Calculated properties

Ti3WCN2 in Imm2 by r²SCAN → mass per unit volume 7.951 g/cm3, nearest-neighbor distance averaged over all atoms 2.076 Å, a-axis lattice constant 4.237 Å, unit-cell parameter b 4.269 Å, c 8.486 Å, mean distance between the Ti site and its first-shell neighbors 2.113 Å
Cu3InSe6 in Cmmm by PBEsol → DOS within ~0.2 eV of EF 0.696 states/eV per atom
rhombohedral InScTe2 in R-3m by vdW-DF → formation energy -1.0 eV per atom
trigonal Cu3Ag2Ru in P3m1, +1.2% isotropic strain within the (0001) plane by PBEsol (remark: doubtful) → net spin moment 0.1 Bohr magnetons per atom
BaCdAsF in P4/nmm by PBEsol+D3(BJ) (remark: doubtful: it includes the strain energy of another functional's geometry) → formation energy -1.9 eV per atom
hexagonal Zr4C2AsSe in P-6m2, at the lattice parameters of Ti4C2AsSe by optB86b-vdW → DOS within ~0.2 eV of EF 0.369 states/eV per atom
tetragonal InLuH4F2 in I4/mmm by HSE06 → CBM effective mass 0.33 m₀
monoclinic Al4GaInSc6N12 in Cm by PBEsol → formation energy -1.4 eV per atom
trigonal ordered In0.5Al0.5As in P3m1, -3% biaxial (11-20) strain at constant perpendicular cell length by GW (G0W0@r2SCAN) → calculated Eg (direct) 1.922 eV
trigonal La2GeBr2 in P-3m1 by vdW-DF-C09 → C33 31.84 GPa, C44 16.89 GPa, Hill-averaged Poisson ratio 0.274
U2CoPtGe in Pmc21 by PBEsol → cell volume per atom 17 Å³ per atom
MgCu2F8 in I422 by AK13 → reflectance R at λ = 589 nm 12.47 %, n at 589 nm 1.848, extinction coefficient at 589 nm 0.578, n at 193 nm 0.756, extinction coefficient at 193 nm 0.023